{"compound": "Ba3La2Cu4O10", "space_group": "I4mm", "method": "DFT (r2SCAN)", "calculated density [g cm⁻³]": 6.52, "energy relative to competing phases [meV atom⁻¹]": 15, "cohesion energy [eV per atom]": 5.27}
{"compound": "NaBeP", "space_group": "P63/mmc", "method": "DD-r2SCANH", "DD-r²SCANH direct–fundamental gap difference Eg,dir − Eg [eV]": 0.45}
{"compound": "BeIn2Te4", "space_group": "I-4", "method": "r2SCAN+rVV10", "mean atomic volume [Å³ per atom]": 32}
{"compound": "Rb3LaF6", "space_group": "P21/c", "method": "GW (G0W0@r2SCAN)", "calculated band-gap energy [eV]": 10.0}
{"compound": "LaRu3C", "space_group": "Pm-3m", "method": "DFT (PBE)", "formation energy [eV per atom]": 0.0}
{"compound": "Cs3NiGeO5", "space_group": "Cm", "method": "r2SCAN+U", "remark": "the magnetic order is undecided", "largest local moment [μB]": 0.82, "volume magnetization μ0M [T]": 0.05, "energy of the lowest non-ferromagnetic order relative to the ferromagnetic state [meV per magnetic atom]": 0.0}
{"compound": "Ba4Cu3CrO8", "space_group": "P42/mmc", "method": "a study of an altermagnet's splitting in HSE06 (with r2SCAN+U's k-mesh correction)", "remark": "from a coarse k-mesh", "average altermagnetic spin splitting (HSE06) [eV]": 0.026}
{"compound": "2H-NbS2", "space_group": "P63/mmc", "method": "r2SCAN+D4", "remark": "the magnetic order is undecided", "largest local moment [μB]": 0.43, "volume magnetization μ0M [T]": 0.16, "Fermi-level spin polarization magnitude [%]": 71, "energy of the lowest non-ferromagnetic order relative to the ferromagnetic state [meV per magnetic atom]": 1}
{"compound": "Nb2Zn", "space_group": "I4/mmm", "method": "DFT (r2SCAN)", "calculated band-gap energy [eV]": 0.0}
{"compound": "Y3Ga4", "space_group": "Cmcm", "method": "DFT (PBE)", "formation energy [eV per atom]": -0.6}
{"compound": "HfOs2", "space_group": "Fd-3m", "method": "DFT (r2SCAN)", "magnetic moment per atom [Bohr magnetons per atom]": 0.0}
{"compound": "Cr2PoO6", "space_group": "C2/c", "method": "r2SCAN+rVV10", "largest local moment [μB]": 1.60, "volume magnetization μ0M [T]": 0.00, "energy of the lowest non-ferromagnetic order relative to the ferromagnetic state [meV per magnetic atom]": -17}
{"compound": "Zn3Al2Te6", "space_group": "P1", "method": "HSEsol", "magnetic moment per atom [Bohr magnetons per atom]": 0.0}
{"compound": "Mn4Ni3Cu3Al2", "space_group": "P-6m2", "method": "DFT (r2SCAN)", "calculated band-gap energy [eV]": 0.0}
{"compound": "Na2HfS3", "space_group": "C2/m", "method": "G0W0@r2SCAN, before the exciton", "one-shot GW bandgap before subtracting the exciton binding energy [eV]": 3.61}
{"compound": "Ba3SiO3", "space_group": "I-42m", "system": "gap: HSE06, wavelength: 808, thickness: 500", "method": "r2SCAN with independent particles and HSE06's gap, at long wavelengths", "long-wavelength refractive index (IPA)": 2.73, "independent-particle birefringence Δn in the long-wavelength limit": 0.238}
{"compound": "A15 trimolybdenum silicide", "space_group": "Pm-3n", "measured": "formation enthalpy = -125.2 kJ/mol (single crystal, 298 K)", "method": "DFT (PBE)", "formation energy [eV per atom]": -0.3}
{"compound": "SrMnRhO6", "space_group": "P312", "method": "r2SCAN+U", "mean atomic volume [Å³ per atom]": 13}
{"compound": "YMnPt", "space_group": "P-62m", "method": "DFT (r2SCAN)", "mean atomic volume [Å³ per atom]": 20}
{"compound": "Nb2FeCoB2", "space_group": "Pmc21", "system": "spin polarization neglected", "method": "DFT (r2SCAN)", "shear modulus [GPa]": 149, "Young's modulus E [GPa]": 380}
{"compound": "Mg2PCl", "space_group": "R-3m", "method": "hybrid DFT (HSE06)", "calculated band-gap energy [eV]": 2.0}
{"compound": "CsSmO2", "space_group": "P63/mmc", "method": "hybrid DFT (HSE06)", "remark": "4f levels left out", "calculated band-gap energy [eV]": 4.2}
{"compound": "BaSnS2", "space_group": "C2/c", "measured": "BaSnS2 (orthorhombic): density = 4.586 g/cm³ (experimental)", "method": "r2SCAN+rVV10", "calculated density [g cm⁻³]": 4.58, "energy relative to competing phases [meV atom⁻¹]": 46, "cohesion energy [eV per atom]": 4.45}
{"compound": "FeTiBr4", "space_group": "P2/m", "method": "r2SCAN+U", "remark": "the magnetic order is undecided", "magnetic moment per atom [Bohr magnetons per atom]": 0.3}